Calculated properties

Calculations on the neutral point defect V(Zn) in CaZnIn [P31m] (vs. pure elements, 27 atoms/cell) with DFT-HSE06 (remark: doubtful: it includes the strain energy of another functional's geometry) yield a ΔEf of 1.07 eV. Calculations on a neutral Sr vacancy in SrAuAs [P63/mmc] (24-atom cell, from the pure elements) with DFT-r2SCAN (remark: doubtful) yield a ΔEf of 4.08 eV.